First-principles data

SnF4(001), top Sn atom (originally bonded to 6 F) carrying 4 NMe2 (the surface has 4 F fewer), 1.65 nm² cell; r²SCAN+rVV10 (remark: a state may be metastable); Bader charge q of the tin atom 2.12 e; Σq_Bader over the ligands -1.40 e; outward shift of the Sn atom 2.42 Å; minimum Sn-surface bond length 2.25 Å; number of remaining Sn–surface bonds 1
rutile SnO2(110) fluorinated to a coverage of 9.3 F atoms/nm², top Sn atom (originally bonded to 5 O and 1 F) carrying 3 acnac (the surface has 3 F fewer; acnac = 4-iminopent-2-en-2-olate), simulation cell with a 1.29 nm² cross-section parallel to the surface; r²SCAN+rVV10 (remark: a state may be metastable; crowded by its periodic images; sensitive to the slab's thickness); Bader charge q of the tin atom 2.53 e; Σq_Bader over the ligands -1.46 e; outward shift of the Sn atom 2.50 Å; minimum Sn-surface bond length 2.10 Å; number of remaining Sn–surface bonds 1